Calculated properties

According to r2SCAN on HSE06 geometries, C on Ge's site next to a vacancy of Ge in diamond-cubic Ge [Fd-3m] (at the measured lattice, charge -2, spin 1, about Cs symmetry, nucleus: Ge with 3 Ge at 2.49 to 2.52 Å, 4.19 Å from the atom with the most spin, mean of 2 alike) (remark: the isotropic part lacks core polarization) has an isotropic hyperfine coupling A_iso of the ⁷³Ge nucleus of -86.2 MHz and an anisotropic ⁷³Ge hyperfine coupling constant b (A∥ = a + 2b) of -3.39 MHz. According to PBEsol on HSE06 geometries, Hg on Ge's site in rutile GeO2 [P42/mnm] (charge 0, spin 1, about D2h symmetry, nucleus: Ge with 6 O at 1.87 to 1.89 Å, 3.47 Å from the atom with the most spin, mean of 4 alike) (remark: the isotropic part lacks core polarization) has an isotropic hyperfine coupling A_iso of the ⁷³Ge nucleus of 0.66 MHz and an anisotropic ⁷³Ge hyperfine coupling constant b (A∥ = a + 2b) of -0.10 MHz.